Simulation summary

At the PET-OMat-S (machine-learned potential) level, ordered Sn0.2Ge0.8S0.2Te0.1Se0.7 (Pm, no. 6) (remark: doubtful) shows an energy of mixing from SnGe4SSe4 and SnGe4STe4 in the R3m structure of 3.262 meV/atom.

At the hybrid DFT (HSE06) level, a neutral S vacancy (site 4 of 4) in CdHgSSe (Cm) (32-atom cell) shows a calculated widest gap near the Fermi level of 1.306 eV and a calculated gap between filled and empty levels of 1.306 eV.

According to hybrid DFT (HSE06), Sc3Ru2NiSn3 (10-10) (P-62m, no. 189) (film 12.8 angstroms in thickness) has a calculated band gap of 0.00 eV.

At the DFT (PBEsol) level, Lu substituting for Sr in SrCuAs (I41md) (1 in 10) shows a substitution energy of 0.26 eV.

At the DFT (r2SCAN) level, a neutral Se interstitial in MgSc5Se6 (C2/m) (36-atom cell) shows a density of states within about 0.4 eV of the Fermi level of 0.475 states/eV per atom.

At the DFT (r2SCAN) level, Ga2V2O7 (110) (C2/m, no. 12) (film 9.7 angstroms in thickness) shows a net moment of 0.18 μB/atom.

According to TM, neutral antisite Mo on the S sublattice (site 2 of 3) in Mo3VS6Se2 (P-6m2, no. 187) (simulation box of 36 atoms) (remark: doubtful: the moment doesn't fit the electron count, so bands are partly filled on this k-mesh) has a calculated gap between filled and empty levels of 0.000 eV.

According to DD-r2SCANH, a neutral missing O atom (site 10 of 12) in W2CrTeO12 (P1, no. 1) (simulation box of 32 atoms) has a calculated widest gap near the Fermi level of 2.908 eV and a calculated gap between filled and empty levels of 2.908 eV.

According to PET-MAD-S 1.6 (machine-learned potential), NbCoP (010) (Pnma, no. 62) (film 7.1 angstroms in thickness) has a surface energy of 2.68 J/m2.

At the DFT (PBEsol) level, a (110) film of Zr3Fe2Rh (about 9 Å thick ({110} on the underlying cubic axes), with Ru for the outermost Fe) shows a work function of 4.24 eV.

At the r2SCAN+rVV10 level, Au3O4 (010) (P21/c, no. 14) (film 13.6 angstroms in thickness) shows a calculated band gap of 0.00 eV.

According to r2SCAN+SOC, Zr6B2CS3 (100) (C2/m, no. 12) (film 22.5 angstroms in thickness) has a density of states within about 0.2 eV of the Fermi level of 0.308 states/eV per atom.

At the HLE17 level, a sheet of Bi2Se2Te (R3m) (1 layer) (remark: doubtful) shows an ionization energy of 6.77 eV.

At the vdW-DF3-opt2 level, V4WIr5 (101) (P4/mmm, no. 123) (film 10.8 angstroms in thickness) shows a work function of 4.72 eV.

At the HSE06+D3 level, PbZnTe2 (P3m1, no. 156) shows a calculated band gap of 0.72 eV.

According to DFT (LDA), HgIn4P4S (11-20) (R3m, no. 160) (film 6.2 angstroms in thickness) has an ionization energy of 5.36 eV.

According to MGGAC, CaMgP2Se6 (R3) has a hole mass (harmonic mean over directions) of 1.406 m_e.

At the hybrid DFT (HSE06) level, a neutral missing Ir atom in Y2IrNiAl (Imm2, no. 44) (simulation box of 30 atoms) shows a density of states within about 0.4 eV of the Fermi level of 0.566 states/eV per atom.

At the DFT (PBEsol) level, an Y substitutional on Ca in rubidium calcium hydride (Pm-3m, no. 221) (doped with 7.14% yttrium) (remark: doubtful) shows a net spin moment of the cell of 0.250 μB and a largest spin moment on one atom of 0.042 μB.

According to DFT (PBEsol), a (100) surface slab of CaMn2NP (thickness ≈ 7 Å, indices referred to the ordered cell, Fe substituted for the outermost Mn) has a largest spin moment on one atom of 0.836 μB.

At the DFT (r2SCAN) level, Hf2RuRh (Fm-3m, no. 225) shows a density of states within about 0.4 eV of the Fermi level of 0.700 states/eV per atom.

According to DFT (PBEsol), a Si substitutional on Al in UCoAl (P-62m, no. 189) (on 1 of 9 sublattice sites) has a density of states within about 0.4 eV of the Fermi level of 1.576 states/eV per atom, a spin polarisation near the Fermi level of 38.23 %, a net spin moment of the cell of 9.511 μB and a largest spin moment on one atom of 1.113 μB.

At the DFT (r2SCAN) level, a (100) surface slab of SrAg2GaS4 (thickness ≈ 10 Å, indices referred to the ordered cell, O substituted for the outermost S) shows a density of states within about 0.2 eV of the Fermi level of 0.393 states/eV per atom.

According to DFT (LDA), a Sn substitutional on Sb (site 1 of 2) in ordered GaP0.25As0.5Sb0.25 (P3m1, no. 156) (on 1 of 6 sublattice sites) (remark: doubtful: it includes the strain energy of another functional's geometry) has a substitution energy of 0.44 eV.